monoclinic Y2OIBr (C2/m, No. 12) | MACE-MPA-0 (machine-learned potential) (remark: doubtful: it includes the strain energy of another functional's geometry) | mixing energy relative to Y2OBr2 and Y2OI2 in the C2/m structure 4.165 meV per atom